Simulation summary

CsLiAg2Br4 (I222) | HSE06 | density 4.092 g/cm^3 | average nearest-neighbour interatomic distance 2.669 Å | unit-cell parameter a 7.133 Å | b lattice parameter 8.300 Å | average distance d_avg from Ag to the 3 nearest atoms 2.704 Å
Sc2ZrNi4Si4 (Immm, #71), Ga_Si (6-fold site), 1-in-16 replacement | HSE06 | ΔE_sub 1.0 eV
ordered Cs0.5Rb0.5BrF (110) (I4mm, #107), slab thickness = 11.8 Å | HISS | computed energy band gap 4.6 eV
SrMgPdAg (11-20) (R3m, #160), slab thickness = 4.6 Å | HSE06 (remark: doubtful: it includes the strain energy of another functional's geometry) | γ_surf 0.7 J m⁻²
CoV (10-10) (P63/mmc, #194), slab thickness = 12.2 Å | PBEsol | electron work function 4.5 eV
scheelite-type ScVO4 (I41/a), (001) surface, 10.6 Å film | HSE06 | electron affinity χ 4.8 eV
B5P2AsSb2 (P1, #1) | PET-MAD-S 1.6 (machine-learned potential) | formation enthalpy 0.0 eV atom⁻¹
Co2AlGe (Fm-3m, #225), Al_Co^{×}, 32-atom simulation cell | HSE06 | density of states within about 0.4 eV of the Fermi energy 0.172 states/eV per atom | spin polarization ratio near the Fermi energy 7.13 % | largest on-site spin moment 1.223 μ_B